formula; symmetry; case; method; remark; result
Ti4N2AsSb; P-6m2, #187; Si-on-As substitution, 1 in 4; r2SCAN; -; density of states within about 0.4 eV of the Fermi level 0.523 states/eV per atom
InZr2Mg; P4/mmm, #123; -; HSE06; -; density of states within about 0.4 eV of the Fermi level 0.669 states/eV per atom
VWGeSi3; Amm2; neutral Ge vacancy, 36-atom cell; vdW-DF2; -; density of states within about 0.4 eV of the Fermi level 0.446 states/eV per atom
Al6Ni3CoRu2; P3m1, #156; neutral Al on the Ru site (next to 8 Al, 3 Ni and 3 Ru), 48-atom cell; LDA; -; density of states within about 0.4 eV of the Fermi level 0.444 states/eV per atom
Ba4BiTeO; Cmcm; -; SOGGA11; -; density of states within about 0.4 eV of the Fermi level 0.686 states/eV per atom
Ni5Pd4Co7; Pmm2, #25; -; HSE06; doubtful: the cell isn't fully relaxed; "density of states within about 0.4 eV of the Fermi level 0.329 states/eV per atom; spin polarisation near the Fermi level -31.95 %; largest spin moment on one atom 2.445 μB"
ScFeSi; P4/nmm; Co substituting for Fe, 1 in 8; optPBE-vdW; -; density of states within about 0.4 eV of the Fermi level 0.757 states/eV per atom
Mo8WTa3; P1, #1; Ti-on-Mo substitution (site 1 of 8), 1 in 16; r2SCAN; -; density of states within about 0.4 eV of the Fermi level 0.500 states/eV per atom
Co9Fe; P-6m2, #187; -; HSE06; -; "density of states within about 0.4 eV of the Fermi level 0.451 states/eV per atom; spin polarisation near the Fermi level -52.07 %; largest spin moment on one atom 3.103 μB"
In2AuBa8; C2/m, #12; -; HSE06; -; density of states within about 0.4 eV of the Fermi level 0.783 states/eV per atom
TlLi3; Fm-3m, #225; Sn-on-Tl substitution, 1 in 8; MS1; -; density of states within about 0.4 eV of the Fermi level 0.372 states/eV per atom
Al5Mo; C2/c, #15; -; r2SCAN+D3(BJ); -; density of states within about 0.4 eV of the Fermi level 0.248 states/eV per atom
SrCa3Zn8; P3m1; neutral H interstitial, 36-atom cell; SG4; -; density of states within about 0.4 eV of the Fermi level 0.451 states/eV per atom
CoVSi; P-62m, #189; neutral vanadium on the Co site, 27-atom cell; mBEEF; doubtful; "density of states within about 0.4 eV of the Fermi level 0.652 states/eV per atom; spin polarisation near the Fermi level 17.89 %; net spin moment of the cell 7.118 μB; largest spin moment on one atom 1.454 μB"
CoAg3Al3; R3m; -; PBEsol; -; "density of states within about 0.4 eV of the Fermi level 0.530 states/eV per atom; spin polarisation near the Fermi level -28.11 %; largest spin moment on one atom 0.990 μB"
La2Cu2GeSn; P-6m2, #187; neutral Ge on the Sn site, 24-atom cell; HISS; -; density of states within about 0.4 eV of the Fermi level 0.224 states/eV per atom
Nb4ZnAlC2; P-6m2; O substituting for C, 1 in 8; PBEsol; -; density of states within about 0.4 eV of the Fermi level 0.462 states/eV per atom
Zr5C3Sn2; C2/m, #12; S-on-C substitution (site 2 of 2), 1 in 9; HSE06; -; density of states within about 0.4 eV of the Fermi level 0.317 states/eV per atom
TiTl2FCl4; P4/mmm, #123; S-on-Cl substitution, 1 in 16; PBEsol; -; "density of states within about 0.4 eV of the Fermi level 0.357 states/eV per atom; spin polarisation near the Fermi level 89.19 %; net spin moment of the cell 3 μB; largest spin moment on one atom 0.651 μB"
Si3C2Ge; P-4m2; -; HSEsol; -; density of states within about 0.4 eV of the Fermi level 0.128 states/eV per atom
MoW3GeSi7; Imm2, #44; Zr-on-W substitution (next to 1 Ge and 9 Si), 1 in 9; r2SCAN; -; density of states within about 0.4 eV of the Fermi level 0.197 states/eV per atom
Al3AuLa3Si2; P31m, #157; neutral Al on the Si site, 27-atom cell; vdW-DF-C09; -; density of states within about 0.4 eV of the Fermi level 0.465 states/eV per atom
Al2ZnHf; P4/mmm, #123; -; r2SCAN+SOC; -; density of states within about 0.4 eV of the Fermi level 0.238 states/eV per atom
Pd5CrTe; P4/mmm, #123; -; r2SCAN+rVV10; not the ground state; "density of states within about 0.4 eV of the Fermi level 0.762 states/eV per atom; spin polarisation near the Fermi level 61.61 %; largest spin moment on one atom 3.676 μB"